DFT results

| compound | case | theory | smallest bond length between N of the adsorbate and Ru of the surface [Å] |
|---|---|---|---|
| atomic N adsorbed on Ru(0001) precovered with 1.9 chd per nm² | 1.59 nm² cell, chd: 1,3-cyclohexadiene | rev-vdW-DF2 | 1.91 |